Calculated properties

When Rb<sub>2</sub>PdH<sub>2</sub> (001) (I4/mmm) (12.7 Å film) is calculated with HSE06 (remark: doubtful: it includes the strain energy of another functional's geometry), the E<sub>surf</sub> is 0.08 J m⁻².

We ran HISS on ScPdP (10-10) (P-62m) (11.3 Å film) (remark: doubtful: it includes the strain energy of another functional's geometry) and found that its E<sub>surf</sub> is 1.81 J m⁻².

When the (001) surface of BaIrO5 (P-1) (13.2 Å film) is calculated with MACE-MPA-0 (machine-learned potential), the E<sub>surf</sub> is 0.27 J m⁻².

We ran PBEsol on Hf<sub>2</sub>TiNi<sub>2</sub> (001) (Immm) (4.2 Å film) and found that its E<sub>surf</sub> is 2.46 J m⁻².

We ran HSE06 on Fe<sub>3</sub>Al<sub>4</sub> (100) (I4/mmm) (5.9 Å film) (remark: doubtful: it includes the strain energy of another functional's geometry) and found that its E<sub>surf</sub> is 1.69 J m⁻².

When the (0001) surface of Ta2W (P-3m1) (8.5 Å film) is calculated with PBEsol, the E<sub>surf</sub> is 3.10 J m⁻².

When Y<sub>6</sub>GaSn<sub>2</sub> (10-10) (P-62m) (21.3 Å film) is calculated with HSE06 (remark: doubtful: it includes the strain energy of another functional's geometry), the E<sub>surf</sub> is 1.02 J m⁻².

When La<sub>3</sub>NPBi (010) (P2<sub>1</sub>/m) (8.6 Å film) is calculated with HSE06 (remark: doubtful: it includes the strain energy of another functional's geometry), the E<sub>surf</sub> is 0.91 J m⁻².

When YNiAl<sub>4</sub>Ge<sub>2</sub> (11-20) (R-3m) (6.1 Å film) is calculated with HSE06 (remark: doubtful: it includes the strain energy of another functional's geometry), the E<sub>surf</sub> is 1.36 J m⁻².

When ZrPt<sub>6</sub>Zn<sub>5</sub> (010) (Cmmm) (6.0 Å film) is calculated with r2SCAN+SOC (remark: doubtful: it includes the strain energy of another functional's geometry), the E<sub>surf</sub> is 1.74 J m⁻².

When the (11-20) surface of Y3Sc2 (R-3m) (3.4 Å film) is calculated with PET-OMat-S (machine-learned potential), the E<sub>surf</sub> is 1.16 J m⁻².

We ran HSE06 on Sn<sub>2</sub>Si<sub>3</sub>C<sub>4</sub>Ge (010) (Imm2) (3.4 Å film) (remark: doubtful: it includes the strain energy of another functional's geometry) and found that its E<sub>surf</sub> is 0.76 J m⁻².

When Mg<sub>3</sub>Hf<sub>2</sub> (11-20) (R-3m) (9.5 Å film) is calculated with PET-MAD-S 1.6 (machine-learned potential), the E<sub>surf</sub> is 1.36 J m⁻².

We ran vdW-DF3-opt2 on MoPd<sub>7</sub> (100) (I4/mmm) (9.7 Å film) (remark: doubtful: it includes the strain energy of another functional's geometry) and found that its E<sub>surf</sub> is 2.12 J m⁻².

When Pb<sub>2</sub>SO<sub>4</sub>F<sub>2</sub> (001) (C2/c) (4.1 Å film) is calculated with PBEsol, the E<sub>surf</sub> is 0.25 J m⁻².

We ran PET-OMat-S (machine-learned potential) on La<sub>2</sub>Ni<sub>3</sub>Si<sub>2</sub> (100) (C2/m) (9.5 Å film) and found that its E<sub>surf</sub> is 0.97 J m⁻².

When the (110) surface of RhCo4Ga5 (P4/mmm) (6.1 Å film) is calculated with PET-OMat-S (machine-learned potential), the E<sub>surf</sub> is 1.30 J m⁻².

When ordered LaSe<sub>0.8</sub>S<sub>0.2</sub> (100) (I4/mmm) (8.5 Å film) is calculated with r2SCAN+SOC, the E<sub>surf</sub> is 0.98 J m⁻².

When Co<sub>4</sub>Ni<sub>5</sub> (001) (I4/mmm) (5.2 Å film) is calculated with r2SCAN, the E<sub>surf</sub> is 2.51 J m⁻².

When SrSiV<sub>2</sub>O<sub>8</sub> (11-20) (P-3) (7.9 Å film) is calculated with r2SCAN, the E<sub>surf</sub> is 2.55 J m⁻².

When WRu<sub>2</sub>Si (110) (P4/mmm) (6.0 Å film) is calculated with HSEsol+SOC (remark: doubtful: it includes the strain energy of another functional's geometry), the E<sub>surf</sub> is 3.11 J m⁻².

When CaPb<sub>4</sub>S<sub>5</sub> (010) (Immm) (8.8 Å film) is calculated with PBEsol, the E<sub>surf</sub> is 0.34 J m⁻².

We ran HSE06 on ordered Ta<sub>0.5</sub>Nb<sub>0.5</sub>Ge<sub>2</sub> (100) (C2/m) (8.5 Å film) (remark: doubtful: it includes the strain energy of another functional's geometry) and found that its E<sub>surf</sub> is 1.43 J m⁻².

When RuFeP<sub>4</sub> (110) (P2/m) (9.7 Å film) is calculated with HSE06 (remark: doubtful: it includes the strain energy of another functional's geometry), the E<sub>surf</sub> is 1.87 J m⁻².

We ran r2SCAN on the (101) surface of LuPb2 (I4/mmm) (10.9 Å film) and found that its E<sub>surf</sub> is 0.66 J m⁻².

We ran PET-OMAD-S (machine-learned potential) on LaBiTe (100) (Pnma) (12.0 Å film) and found that its E<sub>surf</sub> is 0.82 J m⁻².

We ran r2SCAN+rVV10 on Na<sub>4</sub>InBr<sub>5</sub> (110) (I4/m) (13.5 Å film) and found that its E<sub>surf</sub> is 0.34 J m⁻².

We ran Stillinger-Weber (force field) on Cd<sub>4</sub>ZnS<sub>4</sub>Se (11-20) (R3m) (8.2 Å film) and found that its E<sub>surf</sub> is 0.92 J m⁻².

When the (100) surface of Y2Zn2Al (P4/mbm) (6.9 Å film) is calculated with PBEsol, the E<sub>surf</sub> is 1.31 J m⁻².

When Ti<sub>6</sub>TaIn<sub>5</sub> (010) (Cmmm) (6.6 Å film) is calculated with r2SCAN, the E<sub>surf</sub> is 1.36 J m⁻².

When HfNiSi (10-11) (R-3m) (10.5 Å film) is calculated with HSE06 (remark: doubtful: it includes the strain energy of another functional's geometry), the E<sub>surf</sub> is 2.09 J m⁻².

We ran r2SCAN+SOC on SrAuIn (100) (Pnma) (15.3 Å film) (remark: doubtful: it includes the strain energy of another functional's geometry) and found that its E<sub>surf</sub> is 0.87 J m⁻².